DFT results

r2SCAN run on amorphous In-Ga mixed oxide with a molar In-to-Ga ratio of 1:1, O atom (bonded to 1 In and 3 Ga at 1.97 to 2.51 Å), defect-free, quenched sample 8 (remark: such values missed their lab check; a learned potential made the glass) finished: C_Q (e²qQ/h) of ¹⁷O = 3.98 MHz, electric-field-gradient (EFG) asymmetry η = 0.88